With PBEsol+DMFT, we obtain for BaNb₇O₉ [P4/mmm] a largest lasting moment of a d shell in the paramagnet of 0.116 μB and a largest instantaneous moment of a d shell of 1.579 μB.
Calculations on a substitutional Zn impurity at the Fe site (site 2 of 3) in Fe₅CoNi₄ [P4/mmm] (x_Zn = 20%) with PBEsol+DMFT yield a largest lasting moment of a d shell in the paramagnet of 2.138 μB and a largest instantaneous moment of a d shell of 2.532 μB.
Calculations on a substitutional In impurity at the Pt site in VPt₂Se₆ [P3̄1m] (x_In = 25%) with PBEsol+DMFT yield a largest lasting moment of a d shell in the paramagnet of 1.699 μB and a largest instantaneous moment of a d shell of 2.297 μB.
Calculations on the Hf₂TiN₂(0 0 1) surface [C2/m] (film thickness 5.6 Å) with PBEsol+DMFT yield a largest lasting moment of a d shell in the paramagnet of 0.220 μB, a largest instantaneous moment of a d shell of 1.510 μB and a mass enhancement of the quasiparticles of 1.150.
Calculations on LuSc₃Ni₂Ga₂ [I4mm] with PBEsol+DMFT yield a largest lasting moment of a d shell in the paramagnet of 0.093 μB, a largest instantaneous moment of a d shell of 1.027 μB and a mass enhancement of the quasiparticles of 1.127.
Calculations on a substitutional Y impurity at the Sc site (site 3 of 5) in Sc₅Cu₅O₁₃ [P1] (x_Y = 20%) with PBEsol+DMFT yield a largest lasting moment of a d shell in the paramagnet of 0.763 μB and a largest instantaneous moment of a d shell of 0.943 μB.
Calculations on a neutral Ag-on-Te antisite in Pd4Ag3Te [I4/mmm] (32-atom cell) with PBEsol+DMFT yield a largest lasting moment of a d shell in the paramagnet of 0.016 μB and a largest instantaneous moment of a d shell of 0.617 μB.
With PBEsol+DMFT, we obtain for TaMnFe2Co4As4 [Pm] a largest lasting moment of a d shell in the paramagnet of 3.274 μB and a largest instantaneous moment of a d shell of 3.483 μB.
Calculations on a substitutional Mo impurity at the Cu site (site 1 of 2) in kesterite Cu₂ZnSnSe₄ (1 in every 8 substituted) with PBEsol+DMFT yield a largest lasting moment of a d shell in the paramagnet of 0.516 μB and a largest instantaneous moment of a d shell of 1.684 μB.
With PBEsol+DMFT, we obtain for a substitutional vanadium impurity at the Pt site in ZrPtSe₂Te₂ [P3̄m1] (1 in every 4 substituted) a largest lasting moment of a d shell in the paramagnet of 1.305 μB and a largest instantaneous moment of a d shell of 2.219 μB.
With PBEsol+DMFT, we obtain for Nb6AlGa [Pm-3] a largest lasting moment of a d shell in the paramagnet of 0.179 μB, a largest instantaneous moment of a d shell of 1.739 μB and a mass enhancement of the quasiparticles of 1.131.
Calculations on a slab model of the (110) surface of Co₂Pt (thickness ≈ 7 Å, indexed as {100} in the underlying cubic cell, Rh substituted for the outermost Co) with PBEsol+DMFT yield a largest lasting moment of a d shell in the paramagnet of 1.090 μB, a largest instantaneous moment of a d shell of 1.729 μB and a mass enhancement of the quasiparticles of 2.184.